compound, symmetry, case, theory, result
Ta2Nb3C5, "R-3m, rhombohedral", "+1% biaxial strain in the (0001) plane, other dimensions held", PET-OMat-S (machine-learned potential), "energy relative to the unstrained cell 4.675 meV/atom; mean in-plane stress, positive in tension 6.437 GPa"
Sn4S3Se, -, "atomically thin sheet, +2.25% biaxial strain in its plane", DFT-PBEsol, "energy relative to the unstrained cell 6.852 meV/atom; mean in-plane stress, positive in tension 2.157 N/m"
Ge3Si5, P3m1, -3% biaxial strain in the (0001) plane, Tersoff (force field), "energy relative to the unstrained cell 25.03 meV/atom; mean in-plane stress, positive in tension -6.596 GPa"
MgZnGeO4, I212121, +2.4% uniaxial strain along [010], rigid-ion Morse (force field), "energy relative to the unstrained cell 1.001 meV/atom; uniaxial stress, positive in tension 1.132 GPa"
NaNbO3, "R3m, rhombohedral", "+1.5% biaxial strain in the (0001) plane, other dimensions held", DFT-PBE, "energy relative to the unstrained cell 5.275 meV/atom; mean in-plane stress, positive in tension 4.232 GPa"
Hf2ZrTiO8, I-42m, +2% biaxial strain in the (001) plane, MACE-MPA-0 (machine-learned potential), "energy relative to the unstrained cell 13.91 meV/atom; mean in-plane stress, positive in tension 9.703 GPa"
Al2AsSb, "P3m1, trigonal", -2% biaxial strain in the (0001) plane, PET-OMat-S (machine-learned potential), "energy relative to the unstrained cell 8.726 meV/atom; mean in-plane stress, positive in tension -2.679 GPa"
Ga7AlP2As6, "R3, rhombohedral", -1.2% biaxial strain in the (0001) plane, DFT-PBEsol, "energy relative to the unstrained cell 3.003 meV/atom; mean in-plane stress, positive in tension -1.926 GPa"
HfZrVN3, "Imm2, orthorhombic", -2% biaxial strain in the (001) plane, SevenNet-l3i5 (machine-learned potential), "energy relative to the unstrained cell 11.78 meV/atom; mean in-plane stress, positive in tension -8.794 GPa"
CuAu-ordered GaAlN2, -, -1% biaxial strain in the (001) plane, SCAN, "energy relative to the unstrained cell 3.036 meV/atom; mean in-plane stress, positive in tension -2.798 GPa"
SnSi2O6, C2, +2.4% biaxial strain in the (010) plane, rigid-ion Morse (force field), "energy relative to the unstrained cell 3.943 meV/atom; mean in-plane stress, positive in tension 1.894 GPa"
CaCH2O3Cl, C2/m, "-1.5% biaxial strain in the (001) plane, other dimensions held", DFT-r2SCAN, "energy relative to the unstrained cell 3.620 meV/atom; mean in-plane stress, positive in tension -2.877 GPa"